Simulation summary

Fm-3m ErAs(100) on I4/mcm Ba3TiS5(001)
functional: r2SCAN+rVV10
remark: this method failed a lab check: work of separation
work of interfacial separation: 0.704 J/m²

SrNb2O6 (010) (P2_1/c)/C (110) (Fd-3m) stack
functional: r2SCAN+rVV10 with HSE06 band edges
valence band step from C to SrNb2O6: -1.96 eV
conduction band step from C to SrNb2O6: -2.76 eV